We ran DFT-PBEsol on CuRhPt4Al6 (I4/mmm) and found that its lowest ω_opt(Γ) (< 0 if imaginary) is 41.57 cm-1. We ran DFT-r2SCAN on scandium disilicide (P6/mmm) and found that its lowest ω_opt(Γ) (< 0 if imaginary) is 139.8 cm-1. When MgCu2Ga (P4/mmm) (+1.2% shear strain between [100] and [001]) is calculated with HISS, the lowest ω_opt(Γ) (< 0 if imaginary) is 83.71 cm-1. When Hf4RuCo (I422) is calculated with PET-OMat-S (machine-learned potential), the lowest ω_opt(Γ) (< 0 if imaginary) is 57.41 cm-1. We ran PET-OMat-S (machine-learned potential) on Heusler TiCo2Ge (+2% biaxial strain in the (110) plane, other dimensions held) and found that its lowest ω_opt(Γ) (< 0 if imaginary) is 179.6 cm-1. We ran PET-MAD-S 1.6+D3(BJ) (machine-learned potential) on Sn2GeSSe5 (P3m1) and found that its lowest ω_opt(Γ) (< 0 if imaginary) is 18.84 cm-1. We ran DFT-r2SCAN on HgTl2PbCl4 (C2/m) (-3% biaxial strain in the (100) plane) and found that its lowest ω_opt(Γ) (< 0 if imaginary) is 22.55 cm-1, its one-third of the trace of the high-frequency dielectric tensor is 4.690 and its direction-averaged n(0) is 2.166. We ran DFT-PBEsol on nickel(II) stannate (R-3) (-2.25% uniaxial strain along [11-20]) and found that its lowest ω_opt(Γ) (< 0 if imaginary) is 139.0 cm-1. When Sc4TiVPd6 (C2/m) is calculated with PET-OMat-S (machine-learned potential), the lowest ω_opt(Γ) (< 0 if imaginary) is -38.71 cm-1. When Sc2AlHg (Fm-3m) is calculated with PET-OMat-S (machine-learned potential), the lowest ω_opt(Γ) (< 0 if imaginary) is 108.1 cm-1. When ScRuRhGa (F-43m) is calculated with DFT (LDA), the lowest ω_opt(Γ) (< 0 if imaginary) is 175.2 cm-1. We ran DFT-r2SCAN on CaBi2ZrO6 (R-3) and found that its lowest ω_opt(Γ) (< 0 if imaginary) is 72.44 cm-1. We ran MACE-MPA-0 (machine-learned potential) on BaAg2O2 (I41/amd) and found that its lowest ω_opt(Γ) (< 0 if imaginary) is -50.65 cm-1. When K6O2S (P-31m) is calculated with DFT-PBEsol, the lowest ω_opt(Γ) (< 0 if imaginary) is 38.22 cm-1. When AgInGa4S4Se4 (P-42m) is calculated with PET-OMAD-S (machine-learned potential), the lowest ω_opt(Γ) (< 0 if imaginary) is 21.79 cm-1. We ran DFT-PBEsol on Mo2Ru4AgAl (R-3m) (-2.4% uniaxial strain along [0001]) and found that its lowest ω_opt(Γ) (< 0 if imaginary) is 113.8 cm-1.